DFT results

We ran r2SCAN on Rb3TcO4 in I-42m (+2% uniaxial strain along [100], other dimensions held) and found that its calculated electronic band gap is 1.21 eV. When La4Cu4O4SSe3 in P4mm (+0.8% uniaxial strain along [110]) is calculated with GW (G₀W₀@HSE06), the calculated electronic band gap is 2.80 eV. When rhombohedral C4Cl3CoO4Si in R3 is calculated with TM, the calculated electronic band gap is 3.88 eV. When monoclinic Hf2InTe4 in P2/m is calculated with HISS, the calculated electronic band gap is 0.00 eV. We ran revPBE0 on tetragonal zinc phosphide and found that its calculated electronic band gap is 1.75 eV. When it is measured, the band gap is 1.5 eV. We ran LDA on orthorhombic zinc(II) sulfide (ZnS) in Cmcm and found that its calculated electronic band gap is 0.15 eV. In the lab, ZnS (sphalerite, F-43m) shows a band gap of 3.6 eV (at Γ). When tetragonal Zr4Pd4In2BiSb in I-4 (+0.5% isotropic strain within the (001) plane) is calculated with HSE06, the calculated electronic band gap is 0.65 eV. When GaAlN2 in C2/m is calculated with B3LYP, the calculated electronic band gap is 2.05 eV. We ran HSE06+D3(BJ) on monoclinic C16H6Cl2N4 in P2_1/c (under 4 GPa) and found that its calculated electronic band gap is 1.90 eV. We ran TASK on orthorhombic indium sesquioxide (In2O3) in Cmc2_1 (-3% isotropic strain within the (001) plane) and found that its calculated electronic band gap is 2.81 eV. As measured, unstrained In2O3 (bixbyite) has a band gap of 2.9 eV (direct, dipole-forbidden). When monoclinic C6H6N2OS2 in P2_1 is calculated with r2SCAN+D3(BJ)-ATM, the calculated electronic band gap is 1.96 eV. We ran HSE12s on rhombohedral Ti3PtS8 in R-3m and found that its calculated electronic band gap is 0.86 eV. We ran HSE06 on Zr6RuC in P-1 and found that its calculated electronic band gap is 0.00 eV. We ran r2SCAN+D3(BJ) on trigonal Cd2Al2Te4Se in P-3m1 and found that its calculated electronic band gap is 0.60 eV. We ran HISS on tetragonal IrPtNiGa in P4/nmm (remark: doubtful: it relaxed to a cell whose proportions differ from the given one's by over 8%) and found that its calculated electronic band gap is 0.00 eV. We ran LDA on monoclinic Cu2ZnSiSe2Te2 in C2 and found that its calculated electronic band gap is 0.38 eV.